Computed values

formula  system  method  defect formation energy with E_F halfway between the VBM and CBM [eV]
4H-zinc(II) sulfide  O on the S site (O_S), site 2b at 1/3 2/3 0.44, in the growth that favours it most  r²SCAN with HSE06 band edges  0.61